Calculated properties

Q: What does r2SCAN give for In4Sr3Ge2 (C2/m)?
A: The nearest-neighbour In–Ge distance is 2.80 Å, the nearest-neighbour Sr–Ge distance is 3.22 Å and the nearest-neighbour Sr–In distance is 3.22 Å.

Q: What does r2SCAN give for In4Co (Im-3m)?
A: The Co 3d orbital occupancy per atom is 7.9, the normalized first moment of the occupied Co 3d projected density of states about E_F is -2.11 eV, the In 5s orbital occupancy per atom is 1.1, the normalized first moment of the occupied In 5s projected density of states about E_F is -5.71 eV, the In 5p orbital occupancy per atom is 2.0 and the normalized first moment of the occupied In 5p projected density of states about E_F is -3.36 eV.

Q: What does r2SCAN shifted to the HSE06 gap give for HgAgCs2F6 (I4/mmm)?
A: The index of refraction at 589 nm for light polarized perpendicular to the c-axis is 2.18 and the refractive index at 589 nm for light polarized along c is 1.82.

Task: estimate the r2SCAN result for IrNiMn2 (I-4m2).
Answer: formation enthalpy -0.30 eV/atom